DFT results

Crystal, Symmetry, Case, Theory, Principal ¹³C hyperfine coupling constant of smallest magnitude [MHz], ¹³C hyperfine principal value A_2 (intermediate in magnitude) [MHz], Principal ¹³C hyperfine coupling constant of largest magnitude [MHz], Core-polarization correction to the ¹³C Fermi-contact hyperfine coupling [MHz]
cubic carbon, Fd-3m, "(Al_C + O_C) complex, charge -2, spin 1/2, about C1 symmetry, nucleus: C with 3 C at 1.48 to 1.49 Å, with the most spin", HSE, 103, 104, 316, -84.5